Computed values

DFT-PBEsol gives Bi₂GeO₅ [#36] ((100) plane strained biaxially by +1%) an average electron effective mass of 0.45 mₑ.
DFT (LDA) gives BaHLiO [#129] an average electron effective mass of 0.44 mₑ.
DFT-HSE06 gives LiBrF6 [R-3m] (remark: doubtful) an average electron effective mass of 2.59 mₑ.
r2SCAN+D3(BJ) predicts that F [C2/m] (remark: doubtful) has an average electron effective mass of 1.81 mₑ.
GAM gives GaInO₄Zn [#160] an average electron effective mass of 0.19 mₑ. Experimentally, GaInO4Zn (amorphous) has an electron mass of 0.34 m_e.
rVV10 gives C₁₀H₁₄O₄Pt [#2] (remark: doubtful) an average electron effective mass of 2.78 mₑ.
DFT-r2SCAN gives B1 FRb an average electron effective mass of 0.47 mₑ.
DFT-r2SCAN predicts that Mg2CdZnTe4 [I-42m] (+2% biaxial strain in the (001) plane) has an average electron effective mass of 0.16 mₑ.
LMBJ predicts that C₄Te₆ [#14] has an average electron effective mass of 0.67 mₑ.
PBEsol+U gives BaSrZr2O6 [P4/mmm] an average electron effective mass of 0.48 mₑ.
DFT-r2SCAN gives Pb3Ge2O7 [R-3c] an average electron effective mass of 0.81 mₑ.
rSCAN predicts that Cd₅MgS₅Se [#156] has an average electron effective mass of 0.16 mₑ.
DFT-HSE06 gives orthorhombic tridymite (O₂Si) [#20] (-2% axial strain in the [100] direction) an average electron effective mass of 0.54 mₑ. As measured, O2Si (amorphous) has an electron mass of 0.5 m_e (film, tunnelling effective mass, thermally grown thin oxide, Fowler-Nordheim tunnelling).
r2SCAN+D4 predicts that B₄BiP₃ [#121] has an average electron effective mass of 0.22 mₑ.
DFT-PBEsol predicts that BaO₈Se₂Tl₂ [#166] (sheared by +1.8% between the [0001] and [112̄0] axes) has an average electron effective mass of 0.56 mₑ.
DFT-HSE06 gives O₃SiZn ilmenite an average electron effective mass of 0.36 mₑ.